Calculated properties

Task: estimate the r2SCAN meta-GGA result for rhombohedral CdIrF$_{6}$ [R$\bar{3}$, rhombohedral].
Answer: average volume of cadmium atoms by Bader partitioning 14.4 Å^3, average volume of iridium atoms by Bader partitioning 12.1 Å^3 and average volume of fluorine atoms by Bader partitioning 14.2 Å^3

Q: What does r2SCAN meta-GGA give for CuGaAl4Se8 [P-42m]?
A: The average volume of copper atoms by Bader partitioning is 15.4 Å^3, the average volume of gallium atoms by Bader partitioning is 14.6 Å^3, the average volume of aluminum atoms by Bader partitioning is 6.5 Å^3 and the average volume of selenium atoms by Bader partitioning is 34.7 Å^3.

Task: estimate the r2SCAN meta-GGA result for hexagonal YCo$_{4}$Ga [P6/mmm, hexagonal].
Answer: average volume of yttrium atoms by Bader partitioning 14.6 Å^3, average volume of cobalt atoms by Bader partitioning 13.9 Å^3 and average volume of gallium atoms by Bader partitioning 16.0 Å^3

Q: What does r2SCAN+rVV10 give for triclinic barium hexafluoroarsenate (Ba(AsF$_{6}$)$_{2}$) [P$\bar{1}$, triclinic]?
A: The average volume of barium atoms by Bader partitioning is 22.8 Å^3, the average volume of arsenic atoms by Bader partitioning is 5.1 Å^3 and the average volume of fluorine atoms by Bader partitioning is 13.5 Å^3.

Q: What does r2SCAN meta-GGA give for YInWO6 [P42nm]?
A: The average volume of yttrium atoms by Bader partitioning is 12.4 Å^3, the average volume of indium atoms by Bader partitioning is 11.8 Å^3, the average volume of tungsten atoms by Bader partitioning is 8.6 Å^3 and the average volume of oxygen atoms by Bader partitioning is 13.9 Å^3.

Q: What does r2SCAN meta-GGA give for orthorhombic TiV$_{2}$Ir$_{5}$ [Pbam, orthorhombic]?
A: The average volume of titanium atoms by Bader partitioning is 8.8 Å^3, the average volume of vanadium atoms by Bader partitioning is 9.0 Å^3 and the average volume of iridium atoms by Bader partitioning is 17.3 Å^3.

Task: estimate the r2SCAN+rVV10 result for monoclinic Rb$_{2}$CaSnBr$_{6}$ [P2$_{1}$/c, monoclinic].
Answer: average volume of rubidium atoms by Bader partitioning 28.9 Å^3, average volume of calcium atoms by Bader partitioning 13.7 Å^3, average volume of tin atoms by Bader partitioning 23.0 Å^3 and average volume of bromine atoms by Bader partitioning 42.1 Å^3

Q: What does r2SCAN meta-GGA give for Ca3Co2Cu2As4 [P-3m1]?
A: The average volume of calcium atoms by Bader partitioning is 13.6 Å^3, the average volume of cobalt atoms by Bader partitioning is 14.8 Å^3, the average volume of copper atoms by Bader partitioning is 17.0 Å^3 and the average volume of arsenic atoms by Bader partitioning is 27.2 Å^3.

Task: estimate the r2SCAN meta-GGA result for hexagonal Zr$_{3}$IrCu$_{2}$Al$_{3}$ [P$\bar{6}$2m, hexagonal].
Answer: average volume of zirconium atoms by Bader partitioning 14.9 Å^3, average volume of iridium atoms by Bader partitioning 33.4 Å^3, average volume of copper atoms by Bader partitioning 22.9 Å^3 and average volume of aluminum atoms by Bader partitioning 9.3 Å^3

Q: What does r2SCAN meta-GGA give for MgRhPt3 [Cmcm]?
A: The average volume of magnesium atoms by Bader partitioning is 4.9 Å^3, the average volume of rhodium atoms by Bader partitioning is 16.2 Å^3 and the average volume of platinum atoms by Bader partitioning is 17.9 Å^3.

Q: What does r2SCAN+U give for TlBi2NiO6 [R3]?
A: The average volume of thallium atoms by Bader partitioning is 16.1 Å^3, the average volume of bismuth atoms by Bader partitioning is 17.4 Å^3, the average volume of nickel atoms by Bader partitioning is 9.3 Å^3 and the average volume of oxygen atoms by Bader partitioning is 13.1 Å^3.

Q: What does r2SCAN+U give for K2LaPu3O12 [C2/m]?
A: The average volume of potassium atoms by Bader partitioning is 22.1 Å^3, the average volume of lanthanum atoms by Bader partitioning is 18.4 Å^3, the average volume of plutonium atoms by Bader partitioning is 14.1 Å^3 and the average volume of oxygen atoms by Bader partitioning is 16.0 Å^3.

Q: What does r2SCAN meta-GGA give for monoclinic V$_{11}$FeB$_{8}$ [P2/m, monoclinic]?
A: The average volume of vanadium atoms by Bader partitioning is 9.3 Å^3, the average volume of iron atoms by Bader partitioning is 11.4 Å^3 and the average volume of boron atoms by Bader partitioning is 9.9 Å^3.

Q: What does r2SCAN meta-GGA give for orthorhombic Ti$_{4}$VAl$_{3}$ [Pmma, orthorhombic]?
A: The average volume of titanium atoms by Bader partitioning is 13.2 Å^3, the average volume of vanadium atoms by Bader partitioning is 17.3 Å^3 and the average volume of aluminum atoms by Bader partitioning is 19.8 Å^3.

Task: estimate the r2SCAN meta-GGA result for rhombohedral Ba$_{12}$Ag$_{6}$Au [R$\bar{3}$, rhombohedral].
Answer: average volume of barium atoms by Bader partitioning 41.0 Å^3, average volume of silver atoms by Bader partitioning 57.3 Å^3 and average volume of gold atoms by Bader partitioning 55.7 Å^3

Q: What does r2SCAN meta-GGA give for orthorhombic Ca$_{6}$Ir$_{2}$Au [Immm, orthorhombic]?
A: The average volume of calcium atoms by Bader partitioning is 17.7 Å^3, the average volume of iridium atoms by Bader partitioning is 43.7 Å^3 and the average volume of gold atoms by Bader partitioning is 50.0 Å^3.

Task: estimate the r2SCAN meta-GGA result for hexagonal CaRh$_{2}$ [P6$_{3}$/mmc, hexagonal].
Answer: average volume of calcium atoms by Bader partitioning 12.6 Å^3 and average volume of rhodium atoms by Bader partitioning 20.0 Å^3

Task: estimate the r2SCAN meta-GGA result for tetragonal Ta$_{5}$AlB$_{2}$ [I4/mcm, tetragonal].
Answer: average volume of tantalum atoms by Bader partitioning 15.8 Å^3, average volume of aluminum atoms by Bader partitioning 13.9 Å^3 and average volume of boron atoms by Bader partitioning 11.2 Å^3

Q: What does r2SCAN+U give for tetragonal Ta$_{2}$VO$_{6}$ [P4$_{2}$/mnm, tetragonal]?
A: The average volume of tantalum atoms by Bader partitioning is 9.0 Å^3, the average volume of vanadium atoms by Bader partitioning is 9.7 Å^3 and the average volume of oxygen atoms by Bader partitioning is 12.8 Å^3.

Q: What does r2SCAN meta-GGA give for ScPdZn2 [Fm-3m]?
A: The average volume of scandium atoms by Bader partitioning is 10.8 Å^3, the average volume of palladium atoms by Bader partitioning is 20.6 Å^3 and the average volume of zinc atoms by Bader partitioning is 15.2 Å^3.

Q: What does r2SCAN meta-GGA give for orthorhombic Zr$_{3}$MnSi$_{2}$ [Pnma, orthorhombic]?
A: The average volume of zirconium atoms by Bader partitioning is 16.2 Å^3, the average volume of manganese atoms by Bader partitioning is 13.9 Å^3 and the average volume of silicon atoms by Bader partitioning is 22.8 Å^3.

Q: What does r2SCAN meta-GGA give for hexagonal Dy$_{2}$Co$_{12}$P$_{7}$ [P$\bar{6}$, hexagonal]?
A: The average volume of dysprosium atoms by Bader partitioning is 13.9 Å^3, the average volume of cobalt atoms by Bader partitioning is 10.3 Å^3 and the average volume of phosphorus atoms by Bader partitioning is 13.8 Å^3.

Q: What does r2SCAN meta-GGA give for monoclinic Ba(ClO$_{3}$)$_{2}$·H$_{2}$O [C2/c, monoclinic]?
A: The average volume of barium atoms by Bader partitioning is 23.8 Å^3, the average volume of hydrogen atoms by Bader partitioning is 2.1 Å^3, the average volume of chlorine atoms by Bader partitioning is 12.0 Å^3 and the average volume of oxygen atoms by Bader partitioning is 15.9 Å^3.

Task: estimate the r2SCAN meta-GGA result for monoclinic Na$_{2}$CrSe$_{3}$ [C2/m, monoclinic].
Answer: average volume of sodium atoms by Bader partitioning 9.4 Å^3, average volume of chromium atoms by Bader partitioning 10.7 Å^3 and average volume of selenium atoms by Bader partitioning 33.9 Å^3

Task: estimate the r2SCAN meta-GGA result for La2In8Ga [P4/mmm].
Answer: average volume of lanthanum atoms by Bader partitioning 24.0 Å^3, average volume of indium atoms by Bader partitioning 28.1 Å^3 and average volume of gallium atoms by Bader partitioning 20.3 Å^3

Q: What does r2SCAN meta-GGA give for rhombohedral Sr$_{2}$Rh$_{3}$Ga [R$\bar{3}$m, rhombohedral]?
A: The average volume of strontium atoms by Bader partitioning is 16.8 Å^3, the average volume of rhodium atoms by Bader partitioning is 21.6 Å^3 and the average volume of gallium atoms by Bader partitioning is 16.2 Å^3.

Q: What does r2SCAN meta-GGA give for cubic BaPdIn [P2$_{1}$3, cubic]?
A: The average volume of barium atoms by Bader partitioning is 31.2 Å^3, the average volume of palladium atoms by Bader partitioning is 31.1 Å^3 and the average volume of indium atoms by Bader partitioning is 32.0 Å^3.

Q: What does r2SCAN+rVV10 give for monoclinic Tl$_{12}$PoS$_{5}$ [C2/m, monoclinic]?
A: The average volume of thallium atoms by Bader partitioning is 32.0 Å^3, the average volume of polonium atoms by Bader partitioning is 41.5 Å^3 and the average volume of sulfur atoms by Bader partitioning is 27.3 Å^3.

Task: estimate the r2SCAN meta-GGA result for cubic La$_{12}$Ni$_{6}$Sn [Im$\bar{3}$, cubic].
Answer: average volume of lanthanum atoms by Bader partitioning 28.6 Å^3, average volume of nickel atoms by Bader partitioning 23.0 Å^3 and average volume of tin atoms by Bader partitioning 47.4 Å^3

Q: What does r2SCAN meta-GGA give for orthorhombic Mn$_{2}$Pd$_{2}$Pt [Immm, orthorhombic]?
A: The average volume of manganese atoms by Bader partitioning is 10.7 Å^3, the average volume of palladium atoms by Bader partitioning is 16.6 Å^3 and the average volume of platinum atoms by Bader partitioning is 19.7 Å^3.

Q: What does r2SCAN meta-GGA give for cubic AgTi$_{4}$S$_{8}$ [F$\bar{4}$3m, cubic]?
A: The average volume of silver atoms by Bader partitioning is 20.1 Å^3, the average volume of titanium atoms by Bader partitioning is 9.1 Å^3 and the average volume of sulfur atoms by Bader partitioning is 25.4 Å^3.

Q: What does r2SCAN meta-GGA give for monoclinic LaY$_{9}$Si$_{8}$ [P2$_{1}$, monoclinic]?
A: The average volume of lanthanum atoms by Bader partitioning is 24.6 Å^3, the average volume of yttrium atoms by Bader partitioning is 17.2 Å^3 and the average volume of silicon atoms by Bader partitioning is 31.1 Å^3.